{"compound": "SiCl4* dissociation to SiCl3* and Cl* on the Co/Si-terminated CoSi(100) surface at a preadsorbed PF3 coverage of 3.4 nm⁻²", "system": "periodic surface cell of 1.17 square nanometres", "method": "harmonic transition-state theory on rev-vdW-DF2", "remark": "this method missed its lab check on clean surfaces' barriers; any barrier to entering the layer is left out; DFT didn't follow the whole path; may be too fast, as any rise to the separated fragments isn't counted", "log10 of the reaction probability per collision from the gas (300 °C, if the layer doesn't block it)": -2.7}
{"compound": "dissociation of adsorbed HCOOH into adsorbed HCO and OH on Ir(111) with 1.9 ethylcyclopentadienyl (EtCp) per nm² already adsorbed", "system": "periodic surface cell of 1.61 square nanometres", "method": "harmonic transition-state theory on optB88-vdW//rev-vdW-DF2", "remark": "the same calculation in rev-vdW-DF2 missed its lab check on clean surfaces' barriers; any barrier to entering the layer is left out", "log10 of the reaction probability per collision from the gas (300 °C, if the layer doesn't block it)": -2.0}
{"compound": "SiH3N(CH3)2(ads) → SiH2N(CH3)2(ads) + H(ads) on Si-terminated NiSi2(111), CH2CHCH2-precovered at 5.2 nm⁻²", "system": "periodic surface cell of 1.15 square nanometres", "method": "harmonic transition-state theory on RPBE//rev-vdW-DF2", "remark": "the layer has a lower arrangement that the search missed; the surface itself rearranges; the search may have missed a lower arrangement of the layer; the barrier may be too low, as DFT didn't follow the whole path; may be too fast, as any rise to the separated fragments isn't counted", "log10 of the reaction probability per collision from the gas (300 °C, if the layer doesn't block it)": -28.2}
{"compound": "reaction Ru(C2H5)Cp(CO)2* → Ru(C2H4)Cp(CO)2* + H* on Ru(10-15) precovered with 8.9 O per nm²", "system": "periodic surface cell of 1.69 square nanometres", "method": "harmonic transition-state theory on RPBE//rev-vdW-DF2", "remark": "the layer has a lower arrangement that the search missed; the layer rearranges into a higher form than its reference, and a lower one may exist; the search may have missed a lower arrangement of the layer; may be too fast, as any rise to the separated fragments isn't counted; further bonds break past the saddle", "log10 of the reaction probability per collision from the gas (300 °C, if the layer doesn't block it)": -22.7}
{"compound": "reaction AlH3(N(CH3)3)* → AlH3* + N(CH3)3* on Al-terminated Al3Ta(110) precovered with 7.2 Br per nm²", "system": "periodic surface cell of 1.4 square nanometres", "method": "harmonic transition-state theory on r2SCAN+rVV10//rev-vdW-DF2", "remark": "the same calculation in rev-vdW-DF2 missed its lab check on clean surfaces' barriers; the layer has a lower arrangement that the search missed; the surface itself rearranges; may include a further rebuilding of the surface; the saddle is mainly another motion than the bond's breaking; may be too fast, as any rise to the separated fragments isn't counted", "log10 of the reaction probability per collision from the gas (300 °C, if the layer doesn't block it)": -0.2}
{"compound": "dissociation of adsorbed MoO2I2 into adsorbed MoOI2 and O on CH3-precovered Mo(321) (7.2 CH3 per nm²)", "system": "periodic surface cell of 1.11 square nanometres", "method": "harmonic transition-state theory on RPBE//rev-vdW-DF2", "remark": "the saddle has no imaginary mode on a rigid slab; the layer rearranges into a higher form than its reference, and a lower one may exist; the search may have missed a lower arrangement of the layer; may be too fast, as any rise to the separated fragments isn't counted", "log10 of the reaction probability per collision from the gas (300 °C, if the layer doesn't block it)": -5.7}
{"compound": "reaction Al(C2H5)3* → Al(C2H5)2* + C2H5* on Al-terminated γ-TiAl(110) precovered with 3.7 N(CH3)2 per nm²", "system": "periodic surface cell of 1.37 square nanometres", "method": "harmonic transition-state theory on optB88-vdW//rev-vdW-DF2", "remark": "the same calculation in rev-vdW-DF2 missed its lab check on clean surfaces' barriers; the barrier may be far too high, as the path may not begin at the reactant's lowest pose; the layer rearranges into a higher form than its reference, and a lower one may exist; getting through the layer probably has a higher barrier; may be too fast, as any rise to the separated fragments isn't counted", "log10 of the reaction probability per collision from the gas (300 °C, if the layer doesn't block it)": -7.1}
{"compound": "H transfer to the surface (SiH3CH3* → SiH2CH3* + H*) on the Si-terminated TaSi2(10-12) slab with a preadsorbed F layer of 15.7 atoms nm⁻²", "system": "periodic surface cell of 1.53 square nanometres", "method": "harmonic transition-state theory on rev-vdW-DF2", "remark": "this method missed its lab check on clean surfaces' barriers; the layer has a lower arrangement that the search missed; the surface itself rearranges; counts from the reactant's rearranged layer; the search may have missed a lower arrangement of the layer; may include a further rebuilding of the surface; any barrier to entering the layer is left out", "log10 of the reaction probability per collision from the gas (300 °C, if the layer doesn't block it)": -5.9}
{"compound": "reaction Cu(hfac)(cod)* → Cu(hfac)* + cod* on Al-terminated θ-CuAl2(001) precovered with 3.8 C2H5 per nm²", "system": "1.83 nm² cell, cod: 1,5-cyclooctadiene, hfac: hexafluoroacetylacetonate", "method": "harmonic transition-state theory on rev-vdW-DF2", "remark": "this method missed its lab check on clean surfaces' barriers; the surface itself rearranges; the layer rearranges into a higher form than its reference, and a lower one may exist; may be too fast, as any rise to the separated fragments isn't counted; further bonds break past the saddle", "log10 of the reaction probability per collision from the gas (300 °C, if the layer doesn't block it)": 0.0}
{"compound": "decomposition of Al(CH3)2Cl* to Al(CH3)Cl* + CH3* on CO-covered Al/Ni-terminated NiAl(110) at 8.5 CO/nm²", "system": "periodic surface cell of 0.94 square nanometres", "method": "harmonic transition-state theory on RPBE//rev-vdW-DF2", "remark": "the barrier may be too high, as the path starts above the reactants' lowest state; any barrier to entering the layer is left out; may be too fast, as any rise to the separated fragments isn't counted", "log10 of the reaction probability per collision from the gas (300 °C, if the layer doesn't block it)": -23.7}
{"compound": "IrCl(CO)3* → IrCl(CO)2* + CO* over IrAl(110) terminated by Al and Ir, H precoverage 7.8 nm⁻²", "system": "periodic surface cell of 1.02 square nanometres", "method": "harmonic transition-state theory on RPBE//rev-vdW-DF2", "remark": "the layer rearranges into a higher form than its reference, and a lower one may exist; may be too fast, as any rise to the separated fragments isn't counted; further bonds break past the saddle", "log10 of the reaction probability per collision from the gas (300 °C, if the layer doesn't block it)": 0.0}
{"compound": "reaction SiH3Cl* → SiH2Cl* + H* on Si-terminated tetragonal MoSi2(112) precovered with 9.7 CO per nm²", "system": "periodic surface cell of 1.24 square nanometres", "method": "harmonic transition-state theory on r2SCAN+rVV10//rev-vdW-DF2", "remark": "the same calculation in rev-vdW-DF2 missed its lab check on clean surfaces' barriers; the layer has a lower arrangement that the search missed; the surface itself rearranges; counts from the reactant's rearranged layer; the top may be too high, as its layer is in a higher form than the reactant's; may include a further rebuilding of the surface", "log10 of the reaction probability per collision from the gas (300 °C, if the layer doesn't block it)": -20.6}
{"compound": "reaction Rh(CH2CHCH2)(CO)2* → Rh(CH2CHCH2)(CO)* + CO* on Si-terminated MnP-type RhSi(011) (axes b < a < c) precovered with 7.6 CH3 per nm²", "system": "periodic surface cell of 1.58 square nanometres", "method": "harmonic transition-state theory on rev-vdW-DF2", "remark": "this method missed its lab check on clean surfaces' barriers; the barrier may be far too high, as the path may not begin at the reactant's lowest pose; the layer rearranges into a higher form than its reference, and a lower one may exist; the search may have missed a lower arrangement of the layer; may be too fast, as any rise to the separated fragments isn't counted", "log10 of the reaction probability per collision from the gas (300 °C, if the layer doesn't block it)": -8.4}
{"compound": "SiH2I2* ⟶ SiH2I* + I* on a 7.6 nm⁻² Si-precovered, Si-terminated IrSi(011) surface (b < a < c)", "system": "periodic surface cell of 1.57 square nanometres", "method": "harmonic transition-state theory on RPBE//rev-vdW-DF2", "remark": "DFT didn't follow the whole path", "log10 of the reaction probability per collision from the gas (300 °C)": -9.3}
{"compound": "reaction Ni(CH2CHCH2)(Cp)* → Ni(cyclo[CCHCHCHCH])(CH2CHCH2)* + H* on Ni-terminated δ-Ni2Si(100) (axes b < a < c) precovered with 7.6 H per nm²", "system": "periodic surface cell of 1.05 square nanometres", "method": "harmonic transition-state theory on r2SCAN+rVV10//rev-vdW-DF2", "remark": "the same calculation in rev-vdW-DF2 missed its lab check on clean surfaces' barriers; the layer rearranges into a higher form than its reference, and a lower one may exist; DFT didn't follow the whole path; may be too fast, as any rise to the separated fragments isn't counted", "log10 of the reaction probability per collision from the gas (300 °C, if the layer doesn't block it)": 0.0}
{"compound": "the reaction Al(CH3)3* → Al(CH3)2* + CH3* on Rh(111) precovered with 1.9 acac per nm²", "system": "1.57 nm² cell, acac: acetylacetonate", "method": "harmonic transition-state theory on optB88-vdW//rev-vdW-DF2", "remark": "the same calculation in rev-vdW-DF2 missed its lab check on clean surfaces' barriers; may be too fast, as any rise to the separated fragments isn't counted", "log10 of the reaction probability per collision from the gas (300 °C, if the layer doesn't block it)": 0.0}
{"compound": "reaction Co(Me-amd)2* → Co(CH3NC(CH2)NCH3)(Me-amd)* + H* on Si-terminated CoSi2(111) precovered with 5.4 CH3 per nm²", "system": "1.49 nm² cell, Me-amd: N,N'-dimethylacetamidinate", "method": "harmonic transition-state theory on RPBE//rev-vdW-DF2", "remark": "the surface itself rearranges; may be too fast, as any rise to the separated fragments isn't counted", "log10 of the reaction probability per collision from the gas (300 °C, if the layer doesn't block it)": -34.8}
{"compound": "reaction Ti(N(CH3)2)2Cl2* → Ti(CH3NCH2)(N(CH3)2)Cl2* + H* on Al-terminated Al3Ti(110) precovered with 17.1 Al per nm²", "system": "periodic surface cell of 1.4 square nanometres", "method": "harmonic transition-state theory on RPBE//rev-vdW-DF2", "remark": "may be too fast, as any rise to the separated fragments isn't counted", "log10 of the reaction probability per collision from the gas (300 °C)": -20.2}
{"compound": "Co(CH2CHCH2)(CO)3* dissociation into Co(CO)3* and CH2CHCH2* on Co(0001)", "method": "harmonic transition-state theory on RPBE//rev-vdW-DF2", "remark": "it probably has a faster way to split", "log10 of the reaction probability per collision from the gas (300 °C)": -4.6}
{"compound": "reaction Ni(iPr-amd)2* → Ni(CH3CH(CH3)NC(CH2)NCH(CH3)CH3)(iPr-amd)* + H* on Ni/Si-terminated NiSi(111) precovered with 3.9 CH3 per nm²", "system": "1.54 nm² cell, iPr-amd: N,N'-diisopropylacetamidinate", "method": "harmonic transition-state theory on optB88-vdW//rev-vdW-DF2", "remark": "the same calculation in rev-vdW-DF2 missed its lab check on clean surfaces' barriers; the surface itself rearranges; the layer rearranges into a higher form than its reference, and a lower one may exist; may be too fast, as any rise to the separated fragments isn't counted", "log10 of the reaction probability per collision from the gas (300 °C, if the layer doesn't block it)": -11.7}
{"compound": "RhF6* dissociation to RhF5* and F* on the Al/Rh-terminated RhAl(110) surface at a preadsorbed C2H5 coverage of 4.0 nm⁻²", "system": "periodic surface cell of 1.01 square nanometres", "method": "harmonic transition-state theory on RPBE//rev-vdW-DF2", "remark": "the layer rearranges into a higher form than its reference, and a lower one may exist; any barrier to entering the layer is left out; may be too fast, as any rise to the separated fragments isn't counted", "log10 of the reaction probability per collision from the gas (300 °C, if the layer doesn't block it)": 0.0}
{"compound": "HI* → H* + I* on Si-terminated tetragonal WSi2(112) with 14.5 preadsorbed O atoms per nm²", "system": "periodic surface cell of 1.24 square nanometres", "method": "harmonic transition-state theory on optB88-vdW//rev-vdW-DF2", "remark": "the same calculation in rev-vdW-DF2 missed its lab check on clean surfaces' barriers; the layer has a lower arrangement that the search missed; the barrier may be too high, as the path starts above the reactants' lowest state; the surface itself rearranges; the layer rearranges into a higher form than its reference, and a lower one may exist; may include a further rebuilding of the surface", "log10 of the reaction probability per collision from the gas (300 °C, if the layer doesn't block it)": -17.2}
{"compound": "reaction Ru(Me-amd)2(CO)2* → Ru(Me-amd)2(CO)* + CO* on Al-terminated RuAl(100) precovered with 14.9 Al per nm²", "system": "1.61 nm² cell, Me-amd: N,N'-dimethylacetamidinate", "method": "harmonic transition-state theory on r2SCAN+rVV10//rev-vdW-DF2", "remark": "the same calculation in rev-vdW-DF2 missed its lab check on clean surfaces' barriers; the saddle has no imaginary mode on a rigid slab; the surface itself rearranges; the layer is metastable; an earlier saddle may be higher; may be too fast, as any rise to the separated fragments isn't counted", "log10 of the reaction probability per collision from the gas (300 °C)": 0.0}